Computed values

formula; symmetry; system; functional; ΔE_f [eV]
wurtzite SiC; -; neutral Li interstitial (Liᵢ), 36-atom supercell at +1.5% equibiaxial strain parallel to (0001), C-rich growth conditions; PBE; 2.9
Nb2CN; P3m1; neutral H interstitial, 36-atom cell, from the pure elements; PBE; -0.4